First-principles data

Compound & Space group & Theory & ΔHf [eV per atom] & observed \\
\hline
AlSi2O5(OH) & P-1 & r2SCAN+rVV10 & -2.8 & formation enthalpy = -2.9227 eV/atom (pyrophyllite, 298.15 K) \\